Simulation summary

## Pt2NiGe4 (R-3m), (11-20) surface, 9.8 Å thick film
DFT (r2SCAN) results
average distance from each atom to its closest neighbor: 2.412 Å
film thickness (nucleus to nucleus): 8.400 Å

## TaWMo2 (P4/mmm), (110) surface, 6.7 Å thick film
r2SCAN+SOC results
remark: doubtful
DOS near EF (about ±0.2 eV): 0.969 states/eV per atom

## Ni2B (dinickel boride) (I4/mcm), Fe substituting for Ni, site fraction 1/16
DFT (r2SCAN) results
DOS near EF (about ±0.4 eV): 0.607 states/eV per atom
spin polarization near EF: -11.34 %
total magnetization of the cell: 3.472 μB
largest atomic spin magnetic moment: 2.615 μB

## A15 Cr3Ge, Al substituting for Ge, site fraction 1/8
DFT (r2SCAN) results
length of lattice vector a: 4.548 Å
mean dopant-site bond length (CN = 12): 2.545 Å
relative change in volume per atom: 0.115 %

## ScCu5Ga7 (Cm), Zn substituting for Ga (next to 4 Cu, 9 Ga and 1 Sc), site fraction 1/14
r2SCAN+SOC results
DOS near EF (about ±0.4 eV): 0.243 states/eV per atom

## PdSe (R3m), (11-20) surface, 5.3 Å film
DFT-PBEsol results
DOS near EF (about ±0.2 eV): 0.659 states/eV per atom

## RbCuF3, (100) film, about 12 Å thick, with Cl for the outermost F
DFT-PBEsol results
workfunction: 6.74 eV

## Al2InSi3C3N3 (P31m)
WC results
computed E_gap: 2.92 eV